With r2SCAN+rVV10, we obtain for the ligand transfer O* + NbF5 → O-NbF4* + F*, which hands F to a top Ti atom (originally bonded to 5 O) on bare anatase TiO2(101) (simulation cell with a 1.55 nm² cross-section parallel to the surface) an equilibrium length of the newly formed F-Ti bond in the optimized product structure of 1.79 Å and an equilibrium length of the newly formed Nb-O bond in the optimized product structure of 1.78 Å.